At the MACE-MPA-0+D3(BJ) (machine-learned potential) level, ordered ZnS₀.₂₅Se₀.₇₅ (Cm) (Cm ordering, 46% unlike pairs) shows a mean atomic volume of 22.0 Å^3/atom.
At the DFT (PBEsol) level, PbZnSeTe (R3m) (on the lattice of CaZnSeTe) shows an electronic density of states near the Fermi level (within about 0.2 eV) of 0.120 states/eV per atom.
At the SevenNet-l3i5+D3(BJ) (machine-learned potential) level, ZrGeSi₂O₈ (C2) shows a B0 of 10 GPa.
At the DFT (PBEsol) level, ordered BaZr₀.₅Ti₀.₅O₃ (P4/mmm) shows an E_f of -3.33 eV atom⁻¹.
According to DFT (PBEsol), an ultrathin sheet of GeBi₂Te₄ has a computed band gap of 0.27 eV.
At the GFN1-xTB (tight binding) level, ordered W₀.₇₅Mo₀.₂₅S₂ (Pmm2) (-2.4% (010) biaxial strain) shows a mean atomic volume of 16.5 Å^3/atom.
At the DFT (r2SCAN) level, HfW (Pm-3m) shows an electronic density of states near the Fermi level (within about 0.2 eV) of 1.510 states/eV per atom, an average electron speed at the Fermi level of 5.169 10⁵ m/s and an E − E(P4/mmm) of -137.0 meV atom⁻¹.
At the PBE+rVV10L level, CuZn2GaS4 (I-42m) (+2% uniaxial strain along [001], other dimensions held) shows an electron effective mass of 0.15 m₀.
According to rev-vdW-DF2, Ga₃B₃N₅As (P3m1) has a mean atomic volume of 10.1 Å^3/atom.
At the Tersoff (force field) level, ordered Ge₀.₃₇₅Si₀.₆₂₅ (Cm) (-1.5% strain applied along the [100] axis) shows a mean atomic volume of 20.8 Å^3/atom.
At the DFT (PBEsol) level, SnSiSe4 (C2) (-1.5% biaxial strain in the (010) plane) shows a mean atomic volume of 30.0 Å^3/atom.
According to DFT (PBEsol), barium yttrium tantalate (Ba₂YTaO₆) (Fm3̄m) (remark: without LO-TO splitting) has a highest optical phonon frequency at Γ of 824 cm^-1.
At the WC level, Hf₃CN₂ (P3̄m1) shows an electronic density of states near the Fermi level (within about 0.2 eV) of 0.274 states/eV per atom.
According to DFT (PBE), ordered Sr₀.₅Ca₀.₅NbO₃ (P4/mmm) has an electronic density of states near the Fermi level (within about 0.2 eV) of 0.236 states/eV per atom.
At the LAK level, ordered Ga₀.₁₂₅Al₀.₈₇₅P (Pm) (+2% strain applied along the [010] axis) shows a mh* (harmonic average over directions) of 0.473 m₀.
At the rev-vdW-DF2 level, NiFeSe2 (P-4m2) (remark: not the ground state) shows a net spin moment of 0.36 μ_B/atom.